Within PET-OMat-S (machine-learned potential), C₂Hf₃N₂Zr₃ (Pm) (1 + 1 superlattice) is found to have a volume of 14.8 Å³ per atom.